First-principles data

formula  space group  method  formation energy [eV/atom]
Hf4Au3Na5O12  #189  r²SCAN  -2.5